crystal  space group  case  functional  remark  result
wurtzite GaN  P6_3mc, hexagonal  complex of a Ca substitutional on Ga and a F interstitial defect (Ca(Ga)–F(i)), charge -2  r2SCAN meta-GGA  such values missed their lab check  N 1s initial-state CLS (binding-energy scale, perfect-crystal reference) of one atom at a distance of 2.1 Å from the defect centre -1.93 eV; initial-state N 1s core-level shift (CLS) in binding energy vs. pristine bulk, mean over 2 atoms 2.2 Å from the defect centre -2.09 eV; nitrogen 1s initial-state core-level shift (CLS) in binding energy with respect to the pristine crystal, for the one atom with the lower value among 2 inequivalent types 3.1 Å from the center of the defect -1.14 eV; initial-state N 1s core-level binding energy shift relative to the pristine crystal, averaged over 2 atoms at 3.1 Å from the defect center (higher value of 2 inequivalent site types at that distance) -1.06 eV; N 1s initial-state CLS (binding-energy scale, perfect-crystal reference) of one atom at a distance of 3.3 Å from the defect centre -1.76 eV; N 1s initial-state CLS (binding-energy scale, perfect-crystal reference) of one atom at a distance of 3.6 Å from the defect centre -0.48 eV
wurtzite AlN  P63mc  B on Al's site next to S on N's site, charge -1  r2SCAN meta-GGA  such values missed their lab check  initial-state N 1s core-level shift (CLS) in binding energy vs. pristine bulk, mean over 2 atoms 1.9 Å from the defect centre -0.57 eV; N 1s initial-state CLS (binding-energy scale, perfect-crystal reference) of one atom at a distance of 2.0 Å from the defect centre -0.36 eV; initial-state N 1s core-level shift (CLS) in binding energy vs. pristine bulk, mean over 2 atoms 4.1 Å from the defect centre -0.76 eV; N 1s initial-state CLS (binding-energy scale, perfect-crystal reference) of one atom at a distance of 4.2 Å from the defect centre -1.10 eV; N 1s initial-state CLS (binding-energy scale, perfect-crystal reference) of one atom at a distance of 5.0 Å from the defect centre -0.59 eV